Computed values

Calculations on HfCp2Cl2 adsorbed on hydroxylated monoclinic HfO2(-111), with 2.3 terminal OH and 2.3 bridging OH per nm² (coverage 0.76 per nm², intact) with r2SCAN+rVV10 yield a min. d(Cl–Hf), adsorbate Cl to surface Hf of 2.62 Å, a min. d(Hf–O), adsorbate Hf to surface O of 2.10 Å, a shortest hydrogen bond donated by surface O-H groups, H···Cl distance of 2.24 Å, a largest Δr(Hf–Cl) upon adsorption of 0.361 Å, a largest Δr(Hf–C) upon adsorption of 0.060 Å and a largest adsorption-induced change in C-C bond length of -0.014 Å.